r²SCAN predicts that KNbS2 [P63/mmc] (at 300 K) has a phonon thermal conductivity along the a axis of 16 W m⁻¹ K⁻¹, a κph ∥ b of 16 W m⁻¹ K⁻¹ and a lattice thermal conductivity along the c axis of 5.8 W m⁻¹ K⁻¹. r²SCAN predicts that KLaNaO5Ta [P4/nmm, No. 129] (300 K) has a phonon thermal conductivity along the a axis of 3.0 W m⁻¹ K⁻¹, a κph ∥ b of 3.0 W m⁻¹ K⁻¹ and a lattice thermal conductivity along the c axis of 1.9 W m⁻¹ K⁻¹.